Al2PtNi (space group P4/mmm) by AM05 → DOS within ~0.2 eV of E_F 0.415 states/eV per atom, avg. Fermi velocity v_F 6.574 10⁵ m/s
Al5CuCo (space group Cm) by SCAN → DOS within ~0.2 eV of E_F 0.408 states/eV per atom
Al3CuPd2 (space group P-3m1) by DFT-PBEsol → DOS within ~0.2 eV of E_F 0.212 states/eV per atom, unscreened plasma energy averaged over polarisation directions 6.753 eV, ω_p (basal plane) 7.202 eV, bare c-axis plasma frequency ω_p,c 5.752 eV, direction-averaged ρλ 11.72 10⁻¹⁶ Ω m², in-plane ρλ product 10.33 10⁻¹⁶ Ω m²
Hf3BN2 (space group Immm), (001) plane strained biaxially by -2.25%, remaining dimensions unchanged by HSE03 → DOS within ~0.2 eV of E_F 0.192 states/eV per atom, strain energy 24.98 meV/atom, average in-plane stress (σ_xx + σ_yy)/2 (tensile > 0) -15.14 GPa
PtCu4Hf (space group F-43m) by DFT-HSE06 → DOS within ~0.2 eV of E_F 0.312 states/eV per atom
Sc4AsSb2Bi (space group P2/m), (001) plane strained biaxially by -3.6%, remaining dimensions unchanged by DFT-PBEsol → DOS within ~0.2 eV of E_F 0.195 states/eV per atom, strain energy 33.95 meV/atom, average in-plane stress (σ_xx + σ_yy)/2 (tensile > 0) -6.887 GPa
Ni2Si (space group Pmmn), using the Ni2Ge cell parameters by LDA (VWN) → DOS within ~0.2 eV of E_F 0.386 states/eV per atom
ZrAl3-type Pd3In (space group I4/mmm), -2% biaxial strain in the (100) plane by DFT-HSE06 → DOS within ~0.2 eV of E_F 0.131 states/eV per atom, strain energy 8.488 meV/atom, average in-plane stress (σ_xx + σ_yy)/2 (tensile > 0) -4.534 GPa
Sn2Ni5Au (space group I4/mmm) by DFT-r2SCAN (remark: doubtful: the average over energy may be far from the value at the Fermi level itself, and can even change the other way) → DOS within ~0.2 eV of E_F 0.504 states/eV per atom
AlPdCaSi2 (space group I-4m2), (100) plane strained biaxially by +3.6%, remaining dimensions unchanged by DFT (LDA) → DOS within ~0.2 eV of E_F 0.232 states/eV per atom
InZr4C2Se (space group P-6m2) by r2SCAN+rVV10 → DOS within ~0.2 eV of E_F 0.198 states/eV per atom
beta-WB (space group Cmcm), -1.2% uniaxial strain along [010] by DFT-HSE06 → DOS within ~0.2 eV of E_F 0.313 states/eV per atom, avg. Fermi velocity v_F 7.758 10⁵ m/s, strain energy 1.902 meV/atom, uniaxial stress (+ tensile, − compressive) -5.419 GPa
Ni2CoPtSi2 (space group P4mm), using the PtPdNi2Si2 cell parameters by SCAN → DOS within ~0.2 eV of E_F 0.191 states/eV per atom, DOS spin polarization near E_F -8.27 %, maximum site-projected spin moment 1.233 μ_B
Ir3ZrY2 (space group P-3m1) by DFT (LDA) → DOS within ~0.2 eV of E_F 0.639 states/eV per atom
Hf2GeN (space group P63/mmc) by r2SCAN+SOC → DOS within ~0.2 eV of E_F 0.342 states/eV per atom
MnTi3 (space group Immm), P = 4.5 GPa by r2SCAN+rVV10 → DOS within ~0.2 eV of E_F 0.722 states/eV per atom, avg. Fermi velocity v_F 3.128 10⁵ m/s
GaMoNbSc (space group P4mm), biaxially strained by +1% in the (110) plane by r2SCAN+rVV10 → DOS within ~0.2 eV of E_F 0.657 states/eV per atom, avg. Fermi velocity v_F 3.389 10⁵ m/s, strain energy 2.123 meV/atom, average in-plane stress (σ_xx + σ_yy)/2 (tensile > 0) 1.964 GPa
GaCa3O (space group Pm-3m) by optB88-vdW → DOS within ~0.2 eV of E_F 0.746 states/eV per atom
1T-TiSe2, +4.5% shear, axes [1-100] and [0001] by rMS-RPBEl → DOS within ~0.2 eV of E_F 0.244 states/eV per atom, avg. Fermi velocity v_F 3.399 10⁵ m/s
KAlO3 (space group P4mm) by optB86b-vdW → DOS within ~0.2 eV of E_F 1.484 states/eV per atom
NbNS (space group Immm) by BEEF-vdW → DOS within ~0.2 eV of E_F 0.277 states/eV per atom
AuAsTe4 (space group C2/m), +1.5% uniaxial strain along [100], other dimensions held by WC → DOS within ~0.2 eV of E_F 0.523 states/eV per atom, strain energy 1.836 meV/atom, uniaxial stress (+ tensile, − compressive) 1.393 GPa
Y3La (space group P-6m2) by DFT (LDA) → DOS within ~0.2 eV of E_F 1.960 states/eV per atom, avg. Fermi velocity v_F 2.124 10⁵ m/s
MoZrSe2Te2 (space group P-6m2) by DFT-HSE06 → DOS within ~0.2 eV of E_F 0.333 states/eV per atom
CuPtNd2 (space group Amm2) by HISS → DOS within ~0.2 eV of E_F 0.637 states/eV per atom, DOS spin polarization near E_F 8.76 %, maximum site-projected spin moment 3.142 μ_B
1T-TiS2, +2.25% shear, axes [11-20] and [1-100] by r2SCAN+D3(BJ) → DOS within ~0.2 eV of E_F 0.069 states/eV per atom, strain energy 1.897 meV/atom, shear stress σ_s 1.397 GPa
MnAu5 (space group P-62m), at 9 GPa by DFT (LDA) → DOS within ~0.2 eV of E_F 0.445 states/eV per atom, DOS spin polarization near E_F -31.12 %, maximum site-projected spin moment 3.735 μ_B
La2CaTe3 (space group P-3m1), +3.6% shear, axes [0001] and [1-100] by WC → DOS within ~0.2 eV of E_F 0.503 states/eV per atom
Ga4N3As (space group P3m1), biaxially strained by +3% in the (10-10) plane by AM05 → DOS within ~0.2 eV of E_F 0.110 states/eV per atom
Pt5Rh (space group P4/mmm) by DFT-HSE06 → DOS within ~0.2 eV of E_F 1.342 states/eV per atom
W2VCN2 (space group Amm2) by DFT-r2SCAN → DOS within ~0.2 eV of E_F 0.349 states/eV per atom, unscreened plasma energy averaged over polarisation directions 4.345 eV, direction-averaged ρλ 12.22 10⁻¹⁶ Ω m²
BaNa2Mg (space group Fm-3m), on the lattice of BaCa2Mg by rev-vdW-DF2 → DOS within ~0.2 eV of E_F 0.838 states/eV per atom, avg. Fermi velocity v_F 4.240 10⁵ m/s